Calculated properties

Ru (Fm-3m), under a constant hydrostatic tension of 2 GPa, in tension along [111], other stresses relaxed, stress and strain counted from the hydrostatic state | r²SCAN (remark: past the first instability in r2SCAN) | ΔH at tensile strain ε = 20%: 591.3 meV/atom | ΔH at tensile strain ε = 22.5%: 691.5 meV/atom